DFT-HSE06 run on Y9ZnGa2 intermetallic (Cmmm) finished: formation energy = -0.3 eV per atom
WC run on Cr2Mn3Al (P4/mmm) (remark: doubtful: it includes the strain energy of another functional's geometry) finished: formation energy = -0.2 eV per atom
DFT-PBEsol run on strontium calcium cadmium oxide Sr3CaCd4O8 (Pm) finished: formation energy = -2.0 eV per atom
PET-OMAD-S (machine-learned potential) run on tantalum niobium tungsten carbide TaNb2WC4 (R3m) finished: formation energy = -0.4 eV per atom
DFT-r2SCAN run on Cd3SnS3Te (Amm2) finished: formation energy = -0.5 eV per atom
RPA@r2SCAN run on CoP2O6 (P-31m) (remark: not the ground state) finished: formation energy = -1.9 eV per atom
DFT-PBEsol run on Ir3Ga intermetallic (Fm-3m) finished: formation energy = 0.2 eV per atom
DFT-HSE06 run on hafnium zirconium molybdenum silicide HfZrMo2Si2 (Pmn2_1) finished: formation energy = -0.8 eV per atom
DFT-PBEsol run on CsRbCu2SbP (P-3m1) finished: formation energy = -0.1 eV per atom
r2SCAN+rVV10 run on HfCoGa2 (Cmcm) (remark: doubtful: it includes the strain energy of another functional's geometry) finished: formation energy = -0.5 eV per atom
DFT-r2SCAN run on LaPt intermetallic (P6_3/mmc) finished: formation energy = -1.2 eV per atom [expt.: LaPt (Cmcm): formation enthalpy = -199 kJ/mol (298 K, high temperature calorimetry)]
r2SCAN+SOC run on V2WSi6 (C222) finished: formation energy = -0.4 eV per atom